crystal & space group & theory & result \\
\hline
AlGa$_5$P$_4$Sb$_2$ & No. 8 & r2SCAN meta-GGA & calculated density 4.462 g/cm3; average distance from each atom to its closest neighbor 2.407 Å; lattice parameter a 20.90 Å; lattice parameter b 4.021 Å; c lattice constant 6.979 Å; β (conventional cell) 109.4 deg \\
Ni$_2$PtRh$_3$Co$_2$ & No. 8 & r2SCAN meta-GGA & calculated density 12.04 g/cm3; average distance from each atom to its closest neighbor 2.562 Å; lattice parameter a 17.17 Å; lattice parameter b 2.676 Å; c lattice constant 4.437 Å; β (conventional cell) 91.65 deg \\
BiYIr$_4$O$_{12}$ & No. 12 & r2SCAN meta-GGA & calculated density 9.237 g/cm3; average distance from each atom to its closest neighbor 2.016 Å; lattice parameter a 10.85 Å; lattice parameter b 9.079 Å; c lattice constant 5.242 Å; β (conventional cell) 118.8 deg \\
LuWN3 & C2/c & HSE06 hybrid DFT & calculated density 8.858 g/cm3; average distance from each atom to its closest neighbor 1.907 Å; lattice parameter a 11.12 Å; lattice parameter b 9.469 Å; c lattice constant 6.193 Å; β (conventional cell) 112.8 deg \\
Al$_8$Pt$_2$Rh$_3$Ir$_3$ & No. 42 & r2SCAN meta-GGA & calculated density 11.37 g/cm3; average distance from each atom to its closest neighbor 2.590 Å; mean Rh–neighbor distance (14 nearest neighbors) 2.778 Å; mean Ir–neighbor distance (14 nearest neighbors) 2.784 Å \\
PdAu5InSb & Amm2 & DFT (PBEsol) & calculated density 15.37 g/cm3; average distance from each atom to its closest neighbor 2.877 Å; lattice parameter a 4.762 Å; lattice parameter b 5.793 Å; c lattice constant 10.40 Å; mean Pd–neighbor distance (12 nearest neighbors) 2.930 Å \\
IrScLu$_5$O$_{12}$ & No. 1 & HSE06 hybrid DFT & calculated density 9.046 g/cm3; average distance from each atom to its closest neighbor 2.041 Å; lattice parameter a 6.216 Å; lattice parameter b 6.310 Å; c lattice constant 6.356 Å; mean Sc–neighbor distance (6 nearest neighbors) 2.158 Å \\
Hg3InGa2Te3I3 & P31m & r²SCAN+D3(BJ) & calculated density 6.493 g/cm3; average distance from each atom to its closest neighbor 2.684 Å; lattice parameter a 7.276 Å; c lattice constant 9.035 Å; mean Ga–neighbor distance (4 nearest neighbors) 2.629 Å; mean In–neighbor distance (4 nearest neighbors) 2.798 Å \\
NbTa7Mo & Imm2 & r2SCAN meta-GGA & calculated density 15.15 g/cm3; average distance from each atom to its closest neighbor 2.808 Å; lattice parameter a 3.270 Å; lattice parameter b 9.878 Å; c lattice constant 9.876 Å; mean Mo–neighbor distance (8 nearest neighbors) 2.797 Å \\
BiPtAs & No. 198 & r2SCAN meta-GGA & calculated density 12.18 g/cm3; average distance from each atom to its closest neighbor 2.608 Å; lattice parameter a 6.393 Å; mean Bi–neighbor distance (4 nearest neighbors) 2.762 Å \\
Rh4P4SeS3 & R3 & HSE06 hybrid DFT & calculated density 6.498 g/cm3; average distance from each atom to its closest neighbor 2.222 Å; lattice parameter a 8.032 Å; c lattice constant 9.753 Å; mean Se–neighbor distance (4 nearest neighbors) 2.388 Å; mean S–neighbor distance (4 nearest neighbors) 2.341 Å \\
In$_2$Ni$_2$Co$_2$ZrHf & No. 115 & r2SCAN meta-GGA & calculated density 9.852 g/cm3; average distance from each atom to its closest neighbor 2.714 Å; mean Hf–neighbor distance (8 nearest neighbors) 2.708 Å; mean Zr–neighbor distance (8 nearest neighbors) 2.730 Å \\
Ga$_4$In$_6$As$_5$P$_3$Sb$_2$ & No. 8 & r2SCAN meta-GGA & calculated density 5.239 g/cm3; average distance from each atom to its closest neighbor 2.528 Å; lattice parameter a 34.74 Å; lattice parameter b 4.220 Å; c lattice constant 7.278 Å; β (conventional cell) 94.13 deg \\
YSc5SiSe3S2 & Cm & r2SCAN meta-GGA & calculated density 4.385 g/cm3; average distance from each atom to its closest neighbor 2.654 Å; lattice parameter a 6.645 Å; lattice parameter b 11.51 Å; c lattice constant 6.744 Å; β (conventional cell) 109.3 deg \\
SnTiPb$_2$O$_6$ & No. 107 & DFT (PBEsol) & calculated density 8.690 g/cm3; average distance from each atom to its closest neighbor 2.075 Å; lattice parameter a 5.658 Å; c lattice constant 8.083 Å; mean Ti–neighbor distance (5 nearest neighbors) 1.946 Å; mean Sn–neighbor distance (5 nearest neighbors) 2.043 Å \\
PdTa$_5$ & No. 65 & r2SCAN meta-GGA & calculated density 16.03 g/cm3; average distance from each atom to its closest neighbor 2.791 Å; lattice parameter a 4.679 Å; lattice parameter b 13.52 Å; c lattice constant 3.312 Å; mean Ta–neighbor distance (8 nearest neighbors) 2.830 Å \\